According to HSE06, trigonal SrAlSi2 (space group #164) has a c33 of 89.79 GPa, a c44 of 40.88 GPa and a Poisson's ratio (Hill) of 0.217. At the PBEsol level, rhombohedral In3Te2 (space group #166) shows a c33 of 55.37 GPa, a c44 of 28.92 GPa, a Poisson's ratio (Hill) of 0.277, a polycrystalline longitudinal sound velocity of 3.055 km/s, a S-wave velocity of the polycrystalline material of 1.698 km/s and a ΘD (elastic) of 181.8 K. At the PBEsol level, MgAg2SiS4 (space group I-42m) shows a c33 of 83.93 GPa, a c44 of 23.44 GPa, a Poisson's ratio (Hill) of 0.379, a polycrystalline longitudinal sound velocity of 4.849 km/s, a S-wave velocity of the polycrystalline material of 2.142 km/s and a ΘD (elastic) of 260.5 K. According to PBEsol, CaRu4Sn6 (space group I-42m) has a c33 of 196.9 GPa, a c44 of 64.88 GPa, a Poisson's ratio (Hill) of 0.304, a polycrystalline longitudinal sound velocity of 4.858 km/s, a S-wave velocity of the polycrystalline material of 2.580 km/s and a ΘD (elastic) of 311.7 K. At the PBEsol level, tetragonal ordered W2.5Mo0.5Ni (space group #115) shows a c33 of 578.0 GPa, a c44 of 97.06 GPa, a highest Γ-point phonon frequency of the simulation cell of 302.8 cm-1, a Poisson's ratio (Hill) of 0.304, a polycrystalline longitudinal sound velocity of 5.364 km/s and a S-wave velocity of the polycrystalline material of 2.845 km/s. At the r2SCAN level, tetragonal Sc4CSe3 (space group #139) shows a c33 of 158.9 GPa, a c44 of 49.04 GPa, a Poisson's ratio (Hill) of 0.227, a polycrystalline longitudinal sound velocity of 6.041 km/s, a S-wave velocity of the polycrystalline material of 3.592 km/s and a ΘD (elastic) of 445.5 K. At the PBEsol level, BaCa2Au2 (space group I4/mmm) shows a c33 of 64.86 GPa, a c44 of 5.49 GPa, a Poisson's ratio (Hill) of 0.380, a polycrystalline longitudinal sound velocity of 2.755 km/s, a S-wave velocity of the polycrystalline material of 1.213 km/s and a ΘD (elastic) of 131.3 K. At the PBEsol level, tetragonal Ta3VW2 (space group #123) shows a c33 of 341.7 GPa, a c44 of 58.20 GPa, a Poisson's ratio (Hill) of 0.370, a polycrystalline longitudinal sound velocity of 4.469 km/s, a S-wave velocity of the polycrystalline material of 2.030 km/s and a ΘD (elastic) of 269.4 K.